Crystal	System	Functional	Theoretical minimum direct energy gap [eV]
GeSe	sheet	PW91	1.298
spinel magnesium cobaltite	-	DFT (PBEsol)	0.797